Simulation summary

LaNiAu2 (110) (Cmcm, #63) (11.5 Å thick) was studied in DFT (r2SCAN), where its mean distance to the nearest neighbour equals 2.633 Å, its distance between the film's outermost nuclei equals 10.30 Å and its shortest distance between two atoms equals 2.530 Å.